Crystal; Space group; System; Functional; Remark; Result; lab value
intermetallic Ta2Nb5Mo4; #12; -; r2SCAN; -; energy of formation -0.1 eV/atom; -
P1 S2; #4; -; r2SCAN+rVV10; -; energy of formation -0.1 eV/atom; -
(110)-oriented zinc-blende boron antimonide surface; -; -; r2SCAN; -; surface energy 1.3 J/m2; -
lead arsenide (Pb3As2); #166; -; r2SCAN; -; "root-mean-square Fermi velocity 6.62 10⁵ m/s; plasma frequency along a 2.47 eV; plasma frequency along b 2.47 eV; plasma frequency along c 2.51 eV; mean plasma frequency within the layers in r2SCAN 2.47 eV"; -
Ga2 Mg2 S3 Te2; #164; temperature: 600, bands: hse06, carriers: holes, doping: 19; AMSET without the carriers' screening of phonons (r2SCAN's bands fitted to HSE06's, without spin-orbit coupling); -; "mobility of holes at 600 K by AMSET 11 cm²/(V s); mobility of holes at 600 K by AMSET along the second-best axis 16 cm²/(V s); share of polar phonons in the pure crystal's scattering of holes at 600 K 95 %; rate at which polar phonons scatter holes in the pure crystal at 600 K 211.3 per ps; mobility with 10¹⁹ holes per cm³ at 600 K by AMSET 10 cm²/(V s); conductivity with 10¹⁹ holes per cm³ at 600 K by AMSET 15 S/cm"; -
cesium manganese fluoride (Cs3MnF7); #127; -; HSEsol; -; energy of formation -2.8 eV/atom; -
(110)-oriented As4 Ge1 Hg2 Si1 surface; #82; -; PBEsol; -; surface energy 0.5 J/m2; -
scandium tungsten carbide (Sc2WC2); #12; -; r2SCAN; -; "density 7.15 g/cm³; energy above competing phases 84 meV/atom; cohesive energy 6.74 eV/atom; states at Fermi level 0.40 per eV per atom"; -
tialite (aluminum titanate); -; -; HSE06; -; "calculated least direct gap 5.10 eV; density 3.74 g/cm³; energy above competing phases 18 meV/atom"; density = 3.77 g/cm³ (theoretical density)
sodium barium oxide (NaBa2O); #67; -; isotropic Eliashberg theory in r2SCAN; -; superconducting temperature by isotropic Eliashberg theory in r2SCAN, with any correction for spin-orbit coupling 0.0 K; -
Mg2InN; P63/mmc; -; Boltzmann equation in r2SCAN; "without scattering by electrons; metallic, and in good metals electrons carry most of the heat; the lattice part leaves out scattering by electrons, so may be too high"; "electronic thermal conductivity by Wiedemann Franz at 300 K (r2SCAN) 18.00 W/(m K); ratio of the best direction's lattice thermal conductivity to the worst's at 300 K by the Boltzmann equation in r2SCAN 4.85; lattice thermal conductivity in its worst direction at 300 K by the Boltzmann equation in r2SCAN 1.85 W/(m K); mean lattice thermal conductivity in r2SCAN at 300 K 6.6 W/(m K)"; -
mercury manganese oxide (Hg2Mn3O8); #12; (100) facet; r2SCAN+U; -; ionization energy 5.7 eV; -
rubidium palladium selenide (RbPd2Se3); #164; -; r2SCAN; -; volume 27 Å³/atom; -
Sr4Cu2O7; P21/c; temperature: 300, bands: hse06, doping: 20; r2SCAN's bands fitted to HSE06's (with spin-orbit coupling); -; band gap of the bands used, in HSE06 with spin-orbit coupling, negative for an overlap 2.21 eV; -
(001)-oriented intermetallic ScMg2Zn surface; #139; -; r2SCAN; -; surface energy 1.0 J/m2; -
Cu2 Ge1 Hg1 S1 Se3; #8; -; HSE06; -; calculated least direct gap 0.62 eV; -
(010)-oriented pyroxene-type BiGaO3 surface; -; -; r2SCAN; -; ionization energy 4.9 eV; -
zirconium tantalum nitride (ZrTa3N6); #11; -; r2SCAN; -; volume 11 Å³/atom; -
NaCeMo2O8; I-4; -; r2SCAN+U, with HSE06's ε∞; -; static permittivity 14; -
In1 Sb4 Te7; #164; -; r2SCAN; -; "density 6.20 g/cm³; energy above competing phases 30 meV/atom; cohesive energy 2.53 eV/atom; states at Fermi level 0.26 per eV per atom"; -
lutetium copper oxide (Lu3CuO6); #2; -; Boltzmann equation in r2SCAN+U; -; "share of the lattice thermal conductivity that is tunnelling between modes at 300 K by the Boltzmann equation in r2SCAN+U 4.00 %; mean width of the phonons, as a share of their frequency, at 300 K by the Boltzmann equation in r2SCAN+U 2.70 %; mean lattice thermal conductivity in r2SCAN+U at 300 K 7.70 W/(m K)"; -
calcium titanium oxide (CaTi2O4); #63; -; r2SCAN+U; -; "shear modulus 98 GPa; Young's modulus 247 GPa"; -
NiCu6Zn12; R-3; -; r2SCAN+rVV10; -; bulk modulus 126 GPa; -
lanthanum indium telluride (La2InTe); #63; (010) facet; r2SCAN; -; surface energy 0.4 J/m2; -